Computed values

The reaction O-H* + BEt3 → O-BEt2* + C2H6 (first ligand exchange) on (101) surface of α-cristobalite SiO<sub>2</sub> with 4.9 Q³ silanols per nm² (1.63 nm² cell) was studied in HSE06-D3(BJ)//r2SCAN+rVV10 (remark: not checked against measurements), where its adsorption energy before reaction (negative if bound) equals -0.55 eV, its reaction energy (from the separated reactants to the separated products) equals -1.66 eV, its reaction energy (from the separated reactants to the separated products, at the best site found) equals -1.70 eV, its reaction energy (from the separated reactants to the adsorbed products, before desorption) equals -1.92 eV and its desorption energy of the gaseous product equals 0.27 eV.
Within r2SCAN+rVV10, the etch step (*Si)SiH2F + H(g) → *Si• + SiH3F(g) (H• breaking the last Si-Si back bond) on H-terminated Si(111) (one H per surface Si atom) (1.15 nm² cell) (remark: not checked against measurements) is found to have an adsorption energy before reaction (negative if bound) of -0.04 eV, a reaction energy (from the separated reactants to the separated products) of -1.02 eV, a reaction energy (from the separated reactants to the adsorbed products, before desorption) of -1.23 eV and a desorption energy of the gaseous product of 0.21 eV.